V_O complex with 2 N replacing 2 neighboring O, near the a-Al2O3/a-InGa3Zn2O8 interface, distance from interface 1 into the amorphous InGa3Zn2O8: 0.3 Å; HSE06 (remark: one site in one model); net spin moment (charge state +2) 0.00 μB
near-interface O vacancy with incorporated NH in model 2 of the a-SiO2/a-InGaZnO4 stack, distance from interface 2 into the amorphous InGaZnO4: 1.3 Å; HSE06 (remark: one site in one model); net spin moment (charge state +1) 1 μB; largest Hirshfeld spin of one atom, on N (charge state +1) 0.61 μB